Computed values

According to RPBE//rev-vdW-DF2, the reaction Sc(CH3NC(CH3)NCH2)* → Sc* + CH3NC(CH3)NCH2* on Sc/Si-terminated ScSi(010) (axes c < a < b) (remark: this method puts whole depositions too far uphill; the program warned about an electronic state) has a ΔEr (each adsorbed species calculated separately) of 1.13 eV.